Q: What does DFT (r2SCAN) give for Mg2Al6B2C5 (R-3c)?
A: The shear modulus G is 115 GPa and the Young's modulus E is 276 GPa.

Q: What does r2SCAN+U give for Ni19OsO20 (P-1)?
A: The density is 7.28 g/cm3, the energy above the convex hull of competing phases is 103 meV atom⁻¹ and the N(EF) is 0.12 per eV per atom.

Task: estimate the DFT (r2SCAN) result for the (010) surface of La4NiN2 (Cmcm).
Answer: surface energy per unit area 0.73 J m⁻²

Q: What does RPBE give for the (112) surface of Pd3S (Cmcm) (remark: on (112), next to Pd)?
A: The DFT-RPBE O2 dissociation barrier starting from the gas-phase molecule is 0.34 eV, the RPBE energy barrier for O2 dissociation from the molecularly adsorbed state is 0.90 eV, the RPBE transition-state energy for O2 dissociation is 0.34 eV and the RPBE energy of O2 fragments coadsorbed on neighboring sites is -0.91 eV.

Task: estimate the r2SCAN+rVV10 result for the (10-13) surface of RbLa2InGeTe2 (P63/mmc).
Answer: surface energy per unit area 0.58 J m⁻²

Q: What does r2SCAN+rVV10 give for MnW17S36 (Amm2)?
A: The average volume per atom is 18.1 Å³/atom.

Task: estimate the DFT (r2SCAN) result for MnFe3GeAs3 (Pm).
Answer: E_f -0.11 eV atom⁻¹

Q: What does r2SCAN+rVV10 give for TaS2 (Ama2)?
A: The energy barrier for interlayer sliding is 0.24 meV Å⁻² and the interlayer sliding barrier (at the harder gap if there are two) is 0.24 meV Å⁻².

Q: What does DFT (r2SCAN) give for Mn2Ti7N9 (Fm-3m)?
A: The bulk modulus K is 252 GPa.

Task: estimate the a fit to the RPA's screening (on r2SCAN's bands) result for RbHgI3 (P4/mmm).
Answer: inverse screening length 1.13 Å⁻¹

Task: estimate the hybrid DFT (HSE06) result for SrCaTeSe (R3m).
Answer: calculated smallest direct band-gap energy Eg,dir 3.18 eV and calculated band gap with SOC 2.11 eV

Q: What does DFT (r2SCAN) give for K2(NO2)(NO3) (P1)?
A: The shear modulus G is 5 GPa and the Young's modulus E is 14 GPa.